{"compound": "ordered In0.6Al0.4P0.8Sb0.2", "space_group": "R3m", "system": "+3% biaxial strain in the (0001) plane", "method": "DFT-HSE06", "computed smallest direct gap [eV]": 0.307, "strain-induced change in total energy [meV per atom]": 19.20, "average in-plane normal stress (+ tensile, − compressive) [GPa]": 3.905}
{"compound": "La3InS", "space_group": "Pm-3m", "method": "PET-OMat-S (machine-learned potential)", "formation energy [eV atom⁻¹]": -0.96}